First-principles data

[RPBE] diffusion of the pair of substitutional As and a vacancy on Si sites along the (103)[010] symmetric tilt grain boundary in C11b WSi2 (remark: not checked against measurements): defect segregation energy, E_seg, from the WSi2 bulk to the boundary (negative for attraction) = -1.03 eV